Calculated properties

Q: What does CCSD(T) with measured sublimation enthalpies and rev-vdW-DF2's formation energy of the solid give for the reaction MoF6(g) + 7 Si2Cl6(g) → MoSi2(s) + 21/2 SiCl4(g) + 3/2 SiF4(g)?
A: The reaction enthalpy at 298 K is -12.00 eV.

Task: estimate the PBEsol on HSE06 geometries result for an O vacancy (charge 0; 0.6 Å into the amorphous InGaZn4O7 from the interface; nearest its centre are Ga at 1.5 Å, Hf at 2.0 Å and Zn at 2.0 Å) in a stack of amorphous HfO2 on amorphous InGaZn4O7 (remark: atoms' shifts narrowly missed their lab check; one small model of the interface).
Answer: defect-induced Ga 2p BE shift in the initial-state approximation (one atom, 1.5 Å from the defect center) 0.03 eV, defect-induced Hf 4f BE shift in the initial-state approximation (one atom, 2.0 Å from the defect center) 0.27 eV, defect-induced Zn 2p BE shift in the initial-state approximation (one atom, 2.0 Å from the defect center) 0.16 eV, defect-induced O 1s BE shift in the initial-state approximation (one atom, 2.3 Å from the defect center) 0.47 eV, defect-induced O 1s BE shift in the initial-state approximation (one atom, 2.8 Å from the defect center) 0.16 eV and defect-induced O 1s BE shift in the initial-state approximation (one atom, 2.9 Å from the defect center) -0.08 eV

Task: estimate the TASK result for an N vacancy with added 2 F near the interface of Si3N4 on the polar faces of GaN (1.4 Å into the GaN from interface 1, the Ga face, (0001), of GaN against Si3N4) (remark: one site in one model; the defect moves or rebonds away from this site; the same calculation in HSE06 missed its lab check).
Answer: Et − Ev (+1/-1), GaN 2.78 eV

Q: What does LAK on r²SCAN geometries give for a Ga atom (bonded to 4 O; 2.52 Å from the defect) at interstitial H (charge -1; as a hydroxyl; nearest metals Ga at 2.4 Å, Ga at 2.5 Å, Ga at 2.5 Å, Ga at 2.7 Å and Ga at 2.9 Å) in a-GaZnO (Ga:Zn = 5:1) (remark: such values missed their lab check; a learned potential made the glass; metals trap two of the electrons; includes a lasting rearrangement of the glass)?
A: The gallium-71 quadrupolar coupling C_Q is 22.4 MHz.

Q: What does rev-vdW-DF2 give for the surface reaction Al(CH3)3I* → Al(CH3)2I* + CH3* on η2 CuAl(001) (Al/Cu termination, b < c < a setting)?
A: The stretched Al-C bond length in the TS geometry (bond breaking) is 3.56 angstrom, the magnitude of the TS imaginary frequency with the slab atoms held fixed is 44 cm^-1, the net Bader charge on the adsorbate in the activated complex is -0.77 e and the ZPE difference between transition state and initial state is -0.02 eV.

Task: estimate the HSE06 on r²SCAN geometries result for a Ga atom (bonded to 5 O at 1.86 to 2.09 Å) in amorphous indium gallium zinc oxide with an atomic ratio of In:Ga:Zn = 4:1:1 (defect-free, quenched sample 7) (remark: such values missed their lab check; a learned potential made the glass; the sign means little, as η is near 1).
Answer: gallium-71 quadrupolar coupling C_Q -26.0 MHz

Task: estimate the optB88-vdW//rev-vdW-DF2 result for the reaction SiH2I2* → SiHI2* + H* on Si-terminated IrSi(011) (axes b < a < c) precovered with 2.5 CH2CHCH2 per nm² (1.57 nm² cell) (remark: the same calculation in rev-vdW-DF2 missed its lab check on clean surfaces' barriers; it binds differently on the clean surface).
Answer: ΔETS relative to the clean surface (gas-phase reference for both) 0.42 eV

Q: What does a mean-field microkinetic model on optB88-vdW//rev-vdW-DF2 (worse than guessing on published processes) give for thermal ALD of Ti5Si3 on Si/Ti-terminated Ti5Si3(0001) from Ti(CH3CH(CH3)O)4, then SiH2Cl2 (doses: 10 Pa for 2 s then 100 Pa for 10 s, with 5 s purges) (remark: this model missed its lab check; the model has no sink for the precursor's carbon, so any that stays limits growth; some by-products' volatility is assumed; etching; that may be false, as this functional puts deposition too far uphill; the amount may depend on the film's assumed reach)?
A: The net growth per cycle (GPC) of Si at 300 °C is -5.6 atoms/nm², the net growth per cycle (GPC) of Ti at 300 °C is -9.4 atoms/nm², the net growth per cycle (GPC) of Si at 400 °C is -5.6 atoms/nm² and the net growth per cycle (GPC) of Ti at 400 °C is -9.4 atoms/nm².

Task: estimate the PBEsol on HSE06 geometries result for C on Al's site next to Zr on Al's site in α-Al2O3 in R-3c (charge -1, spin 1/2, about C1 symmetry, nucleus: Zr with 7 O at 1.91 to 2.82 Å and 1 C at 2.24 Å, part of the defect, 2.24 Å from the atom with the most spin) (remark: this charge is never the stable one).
Answer: ⁹¹Zr nuclear quadrupole coupling constant (NQCC) -64.2 MHz and net spin within the atom's Voronoi cell 0.098 electrons

Task: estimate the r²SCAN result for a pair made of a F substitutional on O and a H interstitial defect in α-quartz GeO2 (charge 0, atom: F with 1 Ge at 1.75 Å, part of the defect).
Answer: net Bader charge on F in the ground state -0.73 e

Task: estimate the r²SCAN with spin–orbit coupling + Boltzmann transport result for delafossite CoPtO2 (remark: the same calculation in r2SCAN missed its lab check).
Answer: phonon-limited electrical resistivity along a at 673 K 5.38 μΩ·cm, electrical resistivity due to phonon scattering at 673 K, current along c 9510 μΩ·cm and phonon-limited electrical resistivity at 673 K, averaged over directions 8.07 μΩ·cm

Task: estimate the harmonic transition-state theory on optB88-vdW//rev-vdW-DF2 result for the reaction TaCl5* → TaCl4* + Cl* on Si-terminated TaSi2(10-12) precovered with 17.7 Ta per nm² (1.53 nm² cell) (remark: the same calculation in rev-vdW-DF2 missed its lab check on clean surfaces' barriers; the layer has a lower arrangement that the search missed; the surface itself rearranges; may be too fast, as any rise to the separated fragments isn't counted).
Answer: log10 of the reactive sticking probability at 300 °C 0.0

Q: What does LAK on r²SCAN geometries give for Tl-doped InGaZnO4 (R3m, 25% of Zn sites substituted, 3.1×10²¹ cm⁻³) (crystal with Ga and Zn in separate layers, periodic array of neutral dopants, at the undoped r2SCAN lattice, no spin-orbit coupling) (remark: not checked against measurements; its carriers are neither clearly free nor bound)?
A: The shift of the valence band maximum on doping, referenced to the host atomic cores is -0.270 eV, the spectral weight PKm(k) of the valence band edge state is 87 % and the proportion of the VBM wavefunction residing on Tl is 2.1 %.

Task: estimate the transition-state theory on HSE06-D3(BJ)//r²SCAN+rVV10 with a ωB97M-V cluster correction result for the reaction O-H* + TiCl4 → O-TiCl3* + HCl (first ligand exchange) on Ge(100)-(2×1), with one OH and one H on each dimer, and every OH on the same side of the row (1.28 nm² cell) (remark: r2SCAN+rVV10 missed its lab check on barriers).
Answer: log10(k/s⁻¹) from the adsorbed state at 100 °C 3.2, log10(k/s⁻¹) from the adsorbed state at 200 °C 5.2, log10(k/s⁻¹) from the adsorbed state at 300 °C 6.5 and log10(k/s⁻¹) from the adsorbed state at 400 °C 7.4

Q: What does r²SCAN on HSE06 geometries give for a pair made of a Ba substitutional on Hf and a vacant O site in monoclinic HfO2 in P2_1/c (charge -3, spin 1/2, on the O site with 3 Hf at a mean 2.08 Å, about C1 symmetry, nucleus: O with 3 Hf at 2.06 to 2.11 Å, 3.69 Å from the atom with the most spin)?
A: The e²qQ/h for ¹⁷O is 1.15 MHz and the net spin within the atom's Voronoi cell is 0.070 electrons.

Task: estimate the HSE result for As on N's site next to interstitial N in wurtzite GaN in P63mc (net spin 0 μB at charge +3 and 1 μB at charge +2) (remark: it has rearranged away from the named sites; one charge is never the lowest (negative U); one vibration describes it poorly; from an extrapolated curve; such barriers missed their lab check, and real ones can be far lower).
Answer: electron capture barrier Eb (classical, CCD, initial charge state q = +3) 0.02 eV, Marcus barrier for electron capture in charge state +3 0.00 eV and Marcus barrier for hole capture in charge state +2 0.00 eV

Task: estimate the RPBE on rescaled PBEsol geometries result for the non-close-packed step running along [11-2] on the (111) surface of CoSi2 (fluorite structure, unreconstructed, terrace ending in a whole Si-Co-Si layer, one layer high, from the vicinal (597) surface with terraces 13.2 Å wide, lowest-energy edge termination in PBEsol at midway chemical potentials, whose least coordinated atom is Si with 5 neighbours, with 1 more Si atom per period than the crystal and its terraces would have) (remark: the same calculation in r2SCAN+rVV10 missed its lab check).
Answer: E_step per period (μ halfway between the pure-element limits) 1206 meV, step line energy at the midpoint of the chemical potential range bounded by the pure elements 182.9 meV/Å, step energy per repeat unit under Co-rich conditions (Δμ_Co = 0 relative to elemental Co) 1524 meV and step energy per repeat unit under Si-rich conditions (Δμ_Si = 0 relative to elemental Si) 888 meV

Task: estimate the r²SCAN on HSE06 geometries result for a pair made of a Ti substitutional on Al and a Zr substitutional on Al in wurtzite AlN in P6_3mc (charge -1, spin 1/2, about Cs symmetry, nucleus: N with 2 Al at 1.80 Å, 1 Ti at 2.05 Å and 1 Zr at 2.09 Å, 2.09 Å from the atom with the most spin) (remark: the ground state is unsure; in a test radical the isotropic part was over 25% off the all-electron value).
Answer: isotropic hyperfine parameter A_iso of ¹⁴N 0.03 MHz and nitrogen-14 anisotropic hyperfine parameter (A∥ − a)/2 1.33 MHz

Q: What does CCSD(T)//ωB97X-D3(BJ) give for gaseous Si(NH2)(NMe2)2 (name: amidobis(dimethylamido)silicon) (remark: not checked against measurements)?
A: The vertical ionization energy is 6.16 eV, the adiabatic ionization energy is 4.97 eV, the EA_vert is 0.17 eV, the adiabatic electron affinity (EA_a) is 1.03 eV and the VDE of the anion is 1.74 eV.

Task: estimate the PBEsol on HSE06 geometries result for a S substitutional on O in cassiterite (SnO2) (charge +1, spin 1/2, about C2v symmetry, nucleus: Sn with 5 O at 1.91 to 2.08 Å and 1 S at 2.36 Å, 2.36 Å from the atom with the most spin) (remark: this charge is never the stable one).
Answer: net spin within the atom's Voronoi cell -0.004 electrons

Task: estimate the HSE06 on r²SCAN geometries result for a Zn atom (bonded to 4 O; 2.08 Å from the defect) at an O vacancy (charge 0; the missing O was bonded to 2 Ga and 1 Zn; nearest metals Ga at 1.5 Å, Ga at 1.7 Å, Zn at 2.1 Å, Ga at 3.2 Å and In at 3.5 Å) in amorphous indium gallium zinc oxide with an atomic ratio of In:Ga:Zn = 10:1:1 (remark: such values missed their lab check; a learned potential made the glass; it may ionize in a larger cell).
Answer: C_Q (e²qQ/h) of ⁶⁷Zn 22.3 MHz

Q: What does RPBE give for Ru at the Ir(111)/3C-SiC(111) coincidence interface with Si-terminated SiC (one solute atom per 0.77 nm², matched at 4:3 surface cells, rotated by 30°, SiC strained by 1.9% and 1.9%) (remark: the same calculation in r2SCAN missed its lab check; an idealized interface, with no sites tried inside the SiC; the conductor would break within itself first; includes a transfer of charge that parted faces wouldn't have)?
A: The change in ideal work of separation per segregant atom, Rice-Wang thermodynamic model, segregant on the SiC fracture surface (negative if embrittling) is 0.13 eV.

Q: What does r²SCAN give for an O atom (bonded to 2 Ga and 1 Zn; 3.15 Å from the defect) at interstitial H (charge +1; as a hydroxyl; nearest metals Ga at 2.3 Å, In at 2.5 Å, Zn at 2.5 Å, In at 2.8 Å and In at 3.4 Å) in amorphous InGaZnO4 (remark: such values missed their lab check; a learned potential made the glass; includes a lasting rearrangement of the glass)?
A: The ¹⁷O quadrupole coupling constant (C_Q) is 5.99 MHz and the EFG asymmetry parameter η is 0.60.

Task: estimate the BEEF-vdW on rev-vdW-DF2 geometries result for an ordered monolayer of the carboxylic acid C7HF5O2 (R-COOH → RCOO* + ½ H2, R = pentafluorophenyl) on adsorbate-free Au(111) surface (2.75 molecules per nm², 1 per cell) (remark: this kind of calculation missed its lab check; such changes were mostly too negative; without the herringbone reconstruction).
Answer: work function shift relative to the uncoated surface 0.76 eV

Q: What does rev-vdW-DF2 give for the reaction HCOOH* → HCOO* + H* on Ru(10-15) precovered with 2.4 Me-amd per nm² (1.69 nm² cell, Me-amd: N,N'-dimethylacetamidinate) (remark: this method missed its lab check on clean surfaces' barriers; the clean surface's cell may differ in width)?
A: The ΔETS relative to the clean surface (gas-phase reference for both) is 0.29 eV.

Q: What does r²SCAN molecular dynamics give for the Ga primary knock-on atom (PKA) in cubic GaSb in F-43m (bonded to 4 Sb, 144-atom cell at 0 K, kicked along [-1 0.15 0.55], 46° from pointing at a bonded neighbour, on a line that passes 1.2 Å from the Sb atom 4.9 Å ahead, one trajectory after a recoil of 24.8 eV)?
A: The potential energy increase ΔU with respect to the ideal lattice after 5.39 fs is 0.70 eV, the potential energy increase ΔU with respect to the ideal lattice after 8.16 fs is 1.51 eV, the potential energy increase ΔU with respect to the ideal lattice after 12.41 fs is 3.02 eV, the potential energy increase ΔU with respect to the ideal lattice after 18.32 fs is 4.48 eV, the potential energy increase ΔU with respect to the ideal lattice after 25.96 fs is 4.33 eV and the potential energy increase ΔU with respect to the ideal lattice after 38.46 fs is 6.50 eV.

Q: What does HSE06 on r²SCAN+rVV10 geometries give for ZB GaN containing 4.17% beryllium and 4.17% hafnium (cation basis) (stress-free, one quasi-random Ga44Be2Hf2N48 cell) (remark: not checked against measurements)?
A: The VBM relative to wurtzite, aligned at the anions is 0.03 eV and the E_CBM − E_CBM(wurtzite), aligned at the anions is -0.22 eV.

Task: estimate the r²SCAN+rVV10 result for polar orthorhombic (Pca21) HfO2 with Sr on 3.12% of the cation sites and Ta on 6.25% of the cation sites (stress-free, one quasi-random Hf29Ta2SrO64 cell) (remark: not checked against measurements).
Answer: BH 220 GPa and isotropic aggregate shear modulus, (GV + GR)/2 116 GPa

Task: estimate the r²SCAN on HSE06 geometries result for a Nb substitutional on Si in 4H-SiC (4H polytype, charge 0, spin 1/2, on the quasi-cubic site of Si, about C1 symmetry, nucleus: Si with 4 C at 1.86 to 1.91 Å, 3.02 Å from the atom with the most spin) (remark: not fully relaxed).
Answer: net spin within the atom's Voronoi cell 0.014 electrons

Q: What does r²SCAN+rVV10 give for a short-circuited RuO2(100)/Hf0.5Zr0.5O2(001)/RuO2(100) capacitor with a polar Pca2_1 film and O-terminated electrodes (8 cation planes thick, ordered alloy, rutile RuO2 strained to fit the film, abrupt single-domain model, polarization counted from cubic fluorite, with 1/2 O removed and 1/2 N added for each outermost cation at its top interface, polarized away from the top interface, planes counted from the interface that the polarization points away from) (remark: not checked against measurements; an electrode reconstructed)?
A: The layer-projected DOS at the Fermi energy, cation layer 1 is 0.039 per eV per cation, the layer-projected DOS at the Fermi energy, cation layer 2 is 0.0019 per eV per cation, the layer-projected DOS at the Fermi energy, cation layer 3 is 0.00015 per eV per cation, the layer-projected DOS at the Fermi energy, cation layer 4 is 1.1e-05 per eV per cation, the layer-projected DOS at the Fermi energy, cation layer 5 is 1.1e-05 per eV per cation and the layer-projected DOS at the Fermi energy, cation layer 6 is 0.00014 per eV per cation.

Task: estimate the ωB97M-V/SMD//B3LYP-D4 with 12 explicit outer waters result for the aqueous species Mn(C2HO4)(H2O)4⁺ (octahedral, sextet, ligand bound by 2 carboxyl O, protonated at carboxyl O; ligand, in any protonation state: oxalate).
Answer: Σq_IAO(outer H2O) 0.44 e

Q: What does r²SCAN give for nitrogen on the oxygen site near the interface of SiO2 on polar-face Al0.25Ga0.75N (1.3 Å into the amorphous SiO2 from interface 1, the metal face, (0001), of Al0.25Ga0.75N against SiO2, at a site bonded to 1 Ga + 2 Si) (remark: one site in one model; the same calculation in HSE06 missed its lab check)?
A: The Et − Ev (0/-1), Al0.25Ga0.75N is 1.16 eV.